Compound & Symmetry & Functional & Result \\
\hline
germanium difluoride & P212121 & r2SCAN+rVV10 & C11 23.2 GPa; C12 20.2 GPa; C13 7.9 GPa; C22 45.9 GPa; C23 10.8 GPa; C33 40.4 GPa \\
Y2Pd3AgGe4 & P-4m2 & r²SCAN & C11 150 GPa; C12 86.5 GPa; C13 111 GPa; C33 147 GPa; C44 31.4 GPa; C66 33.1 GPa \\
Fe2MnGe & P4/mmm & r²SCAN & C11 228 GPa; C12 155 GPa; C13 126 GPa; C33 231 GPa; C44 102 GPa; C66 143 GPa \\
Zr3Ru2Ga4 & C2/m & r²SCAN & C44 50.7 GPa; C55 53.0 GPa; C66 90.5 GPa; C15 4.1 GPa; C25 1.8 GPa; C35 -49.3 GPa \\
GaPTeS3 & P1 & r2SCAN+rVV10 & C11 51.4 GPa; C12 5.1 GPa; C13 28.2 GPa; C22 39.0 GPa; C23 25.3 GPa; C33 46.0 GPa \\
Hf2Rh2In & P4/mbm & r²SCAN & C11 225 GPa; C12 128 GPa; C13 125 GPa; C33 242 GPa; C44 67.1 GPa; C66 59.7 GPa \\
Cu2PO4 & P-1 & r²SCAN & C11 274 GPa; C12 67.5 GPa; C13 43.5 GPa; C22 132 GPa; C23 49.1 GPa; C33 123 GPa \\
Ca3Pd4Al4 & Immm & r²SCAN & C44 20.4 GPa; C55 22.4 GPa; C66 59.4 GPa \\
CuNiMn4Se8 & F-43m & r²SCAN & C11 91.2 GPa; C12 58.1 GPa; C44 31.4 GPa \\
Cu3GeSe3S & Cm & r²SCAN & C44 39.7 GPa; C55 39.8 GPa; C66 16.7 GPa; C15 -0.7 GPa; C25 0.5 GPa; C35 -0.3 GPa \\
Li2Fe3(P2O7)2 & P21/c & r2SCAN+U & C11 141 GPa; C12 51.4 GPa; C13 49.8 GPa; C22 132 GPa; C23 59.8 GPa; C33 132 GPa \\
scandium(III) telluride & C2/m & r2SCAN+rVV10 & C11 83.8 GPa; C12 20.8 GPa; C13 25.0 GPa; C22 83.9 GPa; C23 24.9 GPa; C33 74.4 GPa \\
Ca5Ag3 & I4/mcm & r²SCAN & C11 50.3 GPa; C12 21.9 GPa; C13 25.9 GPa; C33 39.9 GPa; C44 15.8 GPa; C66 14.5 GPa \\
Na5Al(PO4)2F2 & P-3 & r²SCAN & C15 -4.3 GPa \\
C3H3N7O3 & P-1 & r2SCAN+rVV10 & C24 2.8 GPa; C25 2.2 GPa; C26 -2.2 GPa; C34 -5.9 GPa; C35 -1.5 GPa; C36 -0.9 GPa \\
NdTiGe & P4/nmm & r²SCAN & C11 135 GPa; C12 68.4 GPa; C13 47.5 GPa; C33 119 GPa; C44 49.2 GPa; C66 79.2 GPa \\